| crystal | symmetry | lab value | theory | result |
|---|---|---|---|---|
| rhombohedral Sn2S3 | R-3m, No. 166 | - | r2SCAN+rVV10 | shear modulus 20 GPa; Young's modulus 50 GPa |
| tetragonal Mg2GeO4 | I-42d, No. 122 | Mg2GeO4 (phase not stated): bulk modulus 179 GPa | r²SCAN | bulk modulus 98 GPa |